HSE06 hybrid DFT run on calcium zirconium titanium oxide (CaZrTi2O7) (P-1) finished: calculated band gap = 4.64 eV
HSE06 hybrid DFT run on Au2GeO3 (P212121) finished: calculated band gap = 1.66 eV
HSEsol run on Zn8RhSi7Sb16 (I-4) finished: calculated band gap = 0.00 eV
r2SCAN meta-GGA run on U2IrC2 (I4/mmm) finished: calculated band gap = 0.00 eV
r2SCAN meta-GGA run on Ti4C2ON (R-3m) finished: calculated band gap = 0.00 eV
HSE06 hybrid DFT run on AlGaTe2Se (Cc) finished: calculated band gap = 1.57 eV
HSE06 hybrid DFT run on silver cadmium aluminum telluride (AgCdAlTe3) (C222_1) finished: calculated band gap = 1.81 eV
HSE06 hybrid DFT run on HfSrNaSbO6 (F-43m) finished: calculated band gap = 5.50 eV
r²SCAN+rVV10 run on ζ′-GaAg2 finished: calculated band gap = 0.00 eV
r2SCAN meta-GGA run on TiCo4Be3 (P4/mmm) finished: calculated band gap = 0.00 eV
HSE06 hybrid DFT run on indium gallium nitride (InGa7N8) (Cm) finished: calculated band gap = 2.67 eV
G0W0 with spin-orbit coupling run on potassium gold oxide (KAuO) (I4/mmm) finished: calculated band gap = 3.22 eV